crystal; space group; system; theory; remark; result; lab value
GaN; R3m; -; MVS; -; reciprocal of the direction-averaged inverse hole effective mass 0.453 m_0; GaN (wurtzite, P63mc): hole mass 0.8 m_e
Ag₂AsPO₆; C2/m; -; r2SCAN; doubtful; reciprocal of the direction-averaged inverse hole effective mass 5.032 m_0; -
CaTiPb2O6; P4mm; -; PBEsol; -; reciprocal of the direction-averaged inverse hole effective mass 0.702 m_0; -
MgCd₆ZnS₈; P4̄2m; at 2 GPa; PBEsol; -; reciprocal of the direction-averaged inverse hole effective mass 0.361 m_0; -
CaZnO₂; Pmmn; -1.2% biaxial strain in the (001) plane; vdW-DF2; doubtful; reciprocal of the direction-averaged inverse hole effective mass 0.899 m_0; -
W₂Mo₂Se₃Te₅; P3m1; -4.5% biaxial strain in the (0001) plane; rev-vdW-DF2; doubtful: the gap is so narrow that the bands may be inverted; reciprocal of the direction-averaged inverse hole effective mass 0.484 m_0; -
SrCaMgH₆; P3m1; -; PBEsol; -; "reciprocal of the direction-averaged inverse hole effective mass 0.411 m_0; VRH shear modulus G 41.23 GPa; E_Hill 97.37 GPa; C11 103.8 GPa; C12 16.66 GPa"; -
C8H26Al2N4; P-1; at 3 GPa; r²SCAN+D3(BJ); doubtful; reciprocal of the direction-averaged inverse hole effective mass 3.180 m_0; -
YbBiO₄; I4₁/amd; -; mBJ; doubtful; reciprocal of the direction-averaged inverse hole effective mass 2.053 m_0; -
C₄H₈CuN₂O₄; P2₁/c; at 2 GPa; r²SCAN+D3(BJ); doubtful; reciprocal of the direction-averaged inverse hole effective mass 3.643 m_0; -
Cs4MgCdSn2; Cm; -; r2SCAN; doubtful; reciprocal of the direction-averaged inverse hole effective mass 0.940 m_0; -
BaSr₂Sc₄O₉; R3̄m; -; mBEEF; -; reciprocal of the direction-averaged inverse hole effective mass 1.384 m_0; -
LiAgSO₄; I4̄; -; PBEsol; doubtful; reciprocal of the direction-averaged inverse hole effective mass 8.233 m_0; -
Ga2AlBN4; Pm; -; LDA; -; reciprocal of the direction-averaged inverse hole effective mass 0.626 m_0; -
Cs₂InF₅; P4/mmm; -; r2SCAN; doubtful; reciprocal of the direction-averaged inverse hole effective mass 5.630 m_0; -
C₆Cl₂N₄S₂; P2₁/c; at 6 GPa; r²SCAN+D3(BJ)-ATM; -; reciprocal of the direction-averaged inverse hole effective mass 2.320 m_0; -
GeH3BCl5AsSi; P21/m; at 1 GPa; rVV10; -; reciprocal of the direction-averaged inverse hole effective mass 1.460 m_0; -
TeAsI; P2₁/m; -; r²SCAN+D3(BJ); -; reciprocal of the direction-averaged inverse hole effective mass 0.652 m_0; -
BaCaBiBr; R3̄m; -1.5% uniaxial strain along [1-100]; r2SCAN; -; "reciprocal of the direction-averaged inverse hole effective mass 1.355 m_0; strain energy 0.891 meV atom⁻¹; uniaxial stress σ (positive in tension) -0.443 GPa"; -
β-PbO; Pbcm; +0.8% uniaxial strain along [001]; LDA; doubtful; reciprocal of the direction-averaged inverse hole effective mass 5.491 m_0; -
Y₄Cu₄Se₃STe₄; Pm; -; r2SCAN; -; reciprocal of the direction-averaged inverse hole effective mass 0.387 m_0; -
C₁₀H₆Cl₂N₂S₂; P1̄; -; rVV10; doubtful; reciprocal of the direction-averaged inverse hole effective mass 6.370 m_0; -
Tl3AgH4; Imm2; -; N12-SX; doubtful; reciprocal of the direction-averaged inverse hole effective mass 0.350 m_0; -
cubic perovskite SrSnO₃; -; +1.5% biaxial strain in the (111) plane; AM05; -; "reciprocal of the direction-averaged inverse hole effective mass 1.002 m_0; strain energy 5.043 meV atom⁻¹; avg. in-plane stress (+ = tension) 4.178 GPa"; -
C4H8N10S8; P-1; -; vdW-DF3-opt2; doubtful; reciprocal of the direction-averaged inverse hole effective mass 2.530 m_0; -
Pb₃SnS₃Se; R3m; -; r2SCAN; doubtful; reciprocal of the direction-averaged inverse hole effective mass 0.115 m_0; -
wurtzite AlP; -; -2.25% biaxial strain in the (0001) plane; LDA; -; "reciprocal of the direction-averaged inverse hole effective mass 0.438 m_0; strain energy 13.20 meV atom⁻¹; avg. in-plane stress (+ = tension) -4.698 GPa"; -
AlGeTaO₆; P4₂nm; -; mBJ; -; reciprocal of the direction-averaged inverse hole effective mass 1.797 m_0; -
SrPbHf₂O₆; Pmma; Pmma order with 67% unlike pairs; PBEsol; -; "reciprocal of the direction-averaged inverse hole effective mass 0.725 m_0; median of the optical transition energies 6.877 eV; energy difference ΔE with respect to the Imm2 ordered configuration 0.674 meV atom⁻¹"; -
WMoO₆; P3m1; P3m1 order with 67% unlike pairs; r2SCAN; -; "reciprocal of the direction-averaged inverse hole effective mass 1.934 m_0; energy difference ΔE with respect to the R3m ordered configuration -0.350 meV atom⁻¹"; -
Si₂CN₄; Aea2; -; r2SCAN; doubtful; reciprocal of the direction-averaged inverse hole effective mass 2.023 m_0; -
CO₂; P4₂/mnm; at 0.5 GPa; HSE06+D3; doubtful; reciprocal of the direction-averaged inverse hole effective mass 3.073 m_0; -